compound & symmetry & case & method & remark & result \\
\hline
orthorhombic BiSbTe & Pnma, orthorhombic & conduction electrons & HSE06+SOC & - & thermopower at 600 K for a doping level of 1e+18 cm⁻³ -21 μV/K; thermopower at 600 K for a doping level of 1e+19 cm⁻³ -28 μV/K; thermopower at 600 K for a doping level of 1e+20 cm⁻³ -88 μV/K; thermopower at 600 K for a doping level of 1e+21 cm⁻³ -63 μV/K \\
orthorhombic SrNb$_8$O$_{14}$ & Pbam, orthorhombic & conduction electrons & r2SCAN+SOC & The undoped crystal's own electrons and holes change the coefficient by 10 μV/K or more up to 10¹⁹ per cm³ at 600 K and up to 10²⁰ at 900 K, and the second set's often at heavier doping and lower temperature too. Those values hang on the gap, and on giving electrons and holes the same relaxation time. r2SCAN usually makes a gap too narrow. HSE06 gives these bands a gap of 0.92 eV & thermopower at 600 K for a doping level of 1e+18 cm⁻³ -270 μV/K; thermopower at 600 K for a doping level of 1e+19 cm⁻³ -320 μV/K; thermopower at 600 K for a doping level of 1e+20 cm⁻³ -267 μV/K; thermopower at 600 K for a doping level of 1e+21 cm⁻³ -84 μV/K \\
monoclinic Na$_2$TiOS$_2$ & P2$_1$/c, monoclinic & conduction electrons & HSE06+SOC & The electrons are so heavy that they may hop rather than move in bands, which the calculation assumes & thermopower at 600 K for a doping level of 1e+18 cm⁻³ -808 μV/K; thermopower at 600 K for a doping level of 1e+19 cm⁻³ -610 μV/K; thermopower at 600 K for a doping level of 1e+20 cm⁻³ -411 μV/K; thermopower at 600 K for a doping level of 1e+21 cm⁻³ -215 μV/K \\
rhombohedral Li$_2$Ta$_4$O$_{11}$ & R$\bar{3}$c, rhombohedral & conduction electrons & r2SCAN+SOC & - & thermopower at 600 K for a doping level of 1e+18 cm⁻³ -712 μV/K; thermopower at 600 K for a doping level of 1e+19 cm⁻³ -513 μV/K; thermopower at 600 K for a doping level of 1e+20 cm⁻³ -315 μV/K; thermopower at 600 K for a doping level of 1e+21 cm⁻³ -117 μV/K \\
orthorhombic gallium vanadate (GaVO$_4$) & Cmcm, orthorhombic & p-type carriers & r2SCAN+SOC & - & thermopower at 600 K for a doping level of 1e+18 cm⁻³ 691 μV/K; thermopower at 600 K for a doping level of 1e+19 cm⁻³ 493 μV/K; thermopower at 600 K for a doping level of 1e+20 cm⁻³ 299 μV/K; thermopower at 600 K for a doping level of 1e+21 cm⁻³ 138 μV/K \\
orthorhombic ZrSnO$_4$ & Cmmm, orthorhombic & p-type carriers & HSE06+SOC & - & thermopower at 600 K for a doping level of 1e+18 cm⁻³ 656 μV/K; thermopower at 600 K for a doping level of 1e+19 cm⁻³ 458 μV/K; thermopower at 600 K for a doping level of 1e+20 cm⁻³ 265 μV/K; thermopower at 600 K for a doping level of 1e+21 cm⁻³ 106 μV/K \\
tetragonal lanthanum oxytelluride (La$_2$O$_2$Te) & I4/mmm, tetragonal & conduction electrons & HSE06+SOC & - & thermopower at 600 K for a doping level of 1e+18 cm⁻³ -784 μV/K; thermopower at 600 K for a doping level of 1e+19 cm⁻³ -586 μV/K; thermopower at 600 K for a doping level of 1e+20 cm⁻³ -388 μV/K; thermopower at 600 K for a doping level of 1e+21 cm⁻³ -189 μV/K \\
Mg5Te4S & I-4m2 & electrons & HSE06+SOC & - & thermopower at 600 K for a doping level of 1e+18 cm⁻³ -406 μV/K; thermopower at 600 K for a doping level of 1e+19 cm⁻³ -216 μV/K; thermopower at 600 K for a doping level of 1e+20 cm⁻³ -74 μV/K \\